Simulation summary

| Compound | Space group | System | Theory | Result |
|---|---|---|---|---|
| Zn3WN4 | No. 31 | - | r2SCAN+rVV10 | electron density-of-states effective mass 1.21 m_0; DOS effective mass md* for holes 1.44 m_0; minimum interband spacing to the next-higher band over near-edge electron states 0.00 eV; electron effective mass in the lightest direction 0.87 m_0; heaviest principal electron mass 1.47 m_0; absolute CBM offset between spin channels 0.00 eV |
| Ag2CdSiTe4 | No. 121 | - | derived from HSE06, and from the study of doping limits (r2SCAN+rVV10, against HSE06's band edges) | Fermi energy range ΔEF between the two doping limits 0.37 eV |
| AgZn2InS4 | I-42m | (102) surface | DFT (r2SCAN) | IP 5.93 eV |
| Ni2Te4I | No. 166 | - | r2SCAN+rVV10 | magnetic moment 0.00 Bohr magnetons per atom |